Simulation summary

## trimolybdenum silicide (Pm-3n), Nb in solid solution, element-rich limits at μi = μi(pure element) or where a vacancy formation energy reaches zero, other compounds neglected
PBEsol on r2SCAN geometries results
remark: the same calculation in r2SCAN missed its lab check
equilibrium activation energy of diffusion by Mo vacancies, from its most stable site (Mo-rich): 5.55 eV
equilibrium activation energy of diffusion by Mo vacancies, from its most stable site (Si-rich): 5.06 eV

## gas-phase dissociation SnH3(hmds) → SnH2(hmds) + H, hmds: bis(trimethylsilyl)amido
B2GP-PLYP-D3(BJ)//ωB97X-D3(BJ) results
remark: not checked against measurements
bond dissociation energy at 0 K: 3.05 eV

## Ni(CH2CHCH) adspecies on the Al termination of Ni2Al3(10-11)
rev-vdW-DF2 results
net Bader charge on the adsorbate: -2.70 e
work function change on adsorption (one adsorbate per 1.21 nm²): 0.12 eV
highest harmonic wavenumber of the adsorbate: 3012 cm-1

## *CH2CH(O)CCH → *CHCCH(CH)O + *H over Ir(100)
harmonic transition-state theory on rev-vdW-DF2 results
remark: this method missed its lab check on barriers
log10 of the forward rate constant in s⁻¹ (200 °C): 10.0
log10 of the forward rate constant in s⁻¹ (300 °C): 10.6
log10 of the forward rate constant in s⁻¹ (400 °C): 11.0
log10 of the backward rate constant in s⁻¹ (300 °C, per site at unit coverages): 7.3

## H-terminated Si(111) (one H per surface Si atom), etch step (*Si)SiBr3 + HF(g) → *SiH + SiBr3F(g) (HF breaking the last Si-Si back bond), lateral cell size: 1.15 nm²
r2SCAN+rVV10 results
change in the cell's outward dipole (after the step, with any gaseous product gone, from the surface before the step): 0.18 e Å

## reaction 2 Co(acac)2(g) + 7 Si2Cl6(g) → Co2Si(s) + 13 SiCl2(g) + 6 C2H2(g) + 8 CO(g) + 16 HCl(g), acac: acetylacetonate
rev-vdW-DF2 results
remark: this method missed its lab check, putting depositions too far uphill
electronic reaction energy: 55.37 eV
reaction free energy with each gas at 1 bar (200 °C): 26.21 eV
reaction free energy with each gas at 1 bar (300 °C): 20.89 eV
reaction free energy with each gas at 1 bar (400 °C): 15.60 eV

## monoclinic hafnium dioxide, selenium dopant on an oxygen site (SeO), O site with CN = 3, charge 0, relaxed off-site Se, defect conc. 1E20/cm³
r2SCAN + T-matrix and Boltzmann transport results
remark: this method missed its lab check; the host's anharmonic force constants fit less well than usual
mean phonon-defect scattering rate from the mass change alone (1.5 THz): 0.21 ns⁻¹
mean phonon-defect scattering rate from the mass change alone (2 THz): 0.88 ns⁻¹
mean phonon-defect scattering rate from the mass change alone (3 THz): 21 ns⁻¹
mean phonon-defect scattering rate from the mass change alone (4 THz): 14 ns⁻¹
mean phonon-defect scattering rate from the mass change alone (6 THz): 29 ns⁻¹
mean phonon-defect scattering rate from the mass change alone (8 THz): 43 ns⁻¹

## indium(III) phosphide (P63mc), wurtzite, (0001)[2-1-10] shear, all other stress components relaxed
HSE06 on r2SCAN geometries results
remark: the same calculation in r2SCAN missed its lab check
ideal shear strength (estimated at r2SCAN's peak strain): 6.07 GPa

## amorphous phase of In-Ga-Zn-O with 5:1:6 cation stoichiometry, O atom (bonded to 3 In and 1 Zn at 2.00 to 2.28 Å), melt-quench model no. 5, without defects
HSE06 on r2SCAN geometries results
remark: such values missed their lab check; a learned potential made the glass; the sign means little, as η is near 1
quadrupole coupling C_Q of ¹⁷O: 1.86 MHz

## α-cristobalite SiO2(101) slab with 4.9 single Si–OH groups per square nanometer of surface, reaction O-AlMe2* + AcOH → O-AlMe(OAc)* + CH4 (co-reactant's ligand exchange; following O-H* + AlMe3 → O-AlMe2* + CH4; the grafted Al is bonded to one O and one OH of the surface), computational cell spanning 1.63 nm^2
HSE06-D3(BJ)//r2SCAN+rVV10 results
remark: r2SCAN+rVV10 missed its lab check on barriers
activation barrier (from the adsorbed state): 0.38 eV
transition-state energy (relative to the separated reactants): -0.62 eV
reverse barrier (from the adsorbed products): 1.50 eV

## ordered Hf0.5Zr0.5O2 (Pc), magnesium dopant on a hafnium site neighboring an interstitial hydrogen atom (Mg_{Hf}–H_{i}), spin magnetic moments of 1 and 0 μB in charge states +2 and +1, respectively, metastable in charge state +1
r2SCAN results
remark: one charge would lose its carrier to a band; the host also self-traps holes; from an extrapolated curve; such barriers missed their lab check, and real ones can be far lower
classical capture barrier from the configuration-coordinate curves (hole capture at charge +1): 0.32 eV
Marcus capture barrier (hole capture at charge +1): 0.32 eV

## amorphous In-Zn oxide (In:Zn = 1:3), O atom (bonded to 1 In and 3 Zn; 2.52 Å from the defect) at interstitial H (charge -1; as a hydroxyl; nearest metals Zn at 2.3 Å, Zn at 2.4 Å, Zn at 2.5 Å, Zn at 2.5 Å and Zn at 2.5 Å)
LAK on r2SCAN geometries results
remark: such values missed their lab check; a learned potential made the glass; it may ionize in a larger cell; metals trap two of the electrons, and in HSE06 such forms are almost never as stable as charge +1
quadrupole coupling C_Q of ¹⁷O: 1.66 MHz

## CH2CH(CH2)NC(CH3)NC(CH2)CH2 adspecies on the Al termination of NiAl(100)
rev-vdW-DF2 results
net Bader charge on the adsorbate: -3.20 e
work function change on adsorption (one adsorbate per 1.49 nm²): -0.73 eV
highest harmonic wavenumber of the adsorbate: 3067 cm-1

## ZrN(100) + 2.4 Br/nm² (adsorbed on the bare surface), reaction HBr(g) → Br(surface) + 1/2 H2(g), in-plane supercell area: 0.84 nm2
rev-vdW-DF2//r2SCAN+rVV10 results
remark: not checked against measurements
mean reaction energy (from zero up to this coverage): -2.29 eV

## wurtzite AlN (P63mc), Ni on Al's site, charge 0, spin 3/2, about C3v symmetry, nucleus: Al with 4 N at 1.88 to 1.90 Å, 3.11 Å from the atom with the most spin, mean of 6 alike
r2SCAN on HSE06 geometries results
remark: the isotropic part lacks core polarization
isotropic ²⁷Al hyperfine coupling a: 0.61 MHz
axial ²⁷Al hyperfine coupling b (A∥ = a + 2b): 0.59 MHz

## PtAl2 (Fm-3m), O trapped at a vacancy of Al
RPBE on rescaled r2SCAN geometries results
remark: not checked against measurements; the lowest interstitial has a host atom off its site, which may take a high barrier to reach; in the undisturbed crystal it would dissolve less, bind to vacancies more strongly and perhaps move faster
log10 of the vacancies per host atom needed to trap half of the O (100 °C): -4.1
log10 of the vacancies per host atom needed to trap half of the O (400 °C): -2.1
log10 of the vacancies per host atom needed to trap half of the O (800 °C): -1.2